compound, case, functional, remark, result
amorphous SiO2 with 1.4 free OH per nm², "etch step (*O)2SiF2 + HF(g) → (*O)SiF3 + *OH (HF breaking the Si-O back bond; once the site has reacted with 1 HF), at the Si that starts bonded to F at 1.58, F at 1.58, O at 1.59 and O at 1.60 Å, whose 1.60 Å bond breaks, 1.45 nm² cell", transition-state theory on r2SCAN+rVV10, "this method missed its lab check on barriers; one patch of a glass that a learned potential made; one site of one small amorphous model; the surface is metastable, as it has a lower form", "base-10 logarithm of the reaction rate in s⁻¹ per unoccupied site, starting from the gaseous reactant at 1 Torr and 25 °C -4.7; base-10 logarithm of the reaction rate in s⁻¹ per unoccupied site, starting from the gaseous reactant at 1 Torr and 250 °C -1.7; base-10 logarithm of the reaction rate in s⁻¹ per unoccupied site, starting from the gaseous reactant at 1 Torr and 600 °C 0.0; log10 of the elementary-step rate constant in s⁻¹ from the adsorbed state at T = 25 °C -2.9; log10 of the elementary-step rate constant in s⁻¹ from the adsorbed state at T = 250 °C 3.5; log10 of the elementary-step rate constant in s⁻¹ from the adsorbed state at T = 600 °C 6.9"
"Si(111), with one F on each top Si atom", "etch step (*Si)3Si• + C2F6(g) → (*Si)3SiF + CF3(CF2)(g) (the dangling bond taking F from C2F6), 1.15 nm² cell", transition-state theory on HSE06-D3(BJ)//r2SCAN+rVV10, this method missed its lab check on barriers; semilocal DFT tends to lower or remove radicals' barriers, "log10 of the rate per vacant site in s⁻¹ for barrier crossing from the gas phase, 1 Torr and 25 °C -15.9; log10 of the rate per vacant site in s⁻¹ for barrier crossing from the gas phase, 1 Torr and 250 °C -8.0; log10 of the rate per vacant site in s⁻¹ for barrier crossing from the gas phase, 1 Torr and 600 °C -3.5; log10 k_ads→TS (s⁻¹) at 25 °C, adsorbed state as reactant -7.5; log10 k_ads→TS (s⁻¹) at 250 °C, adsorbed state as reactant 1.4"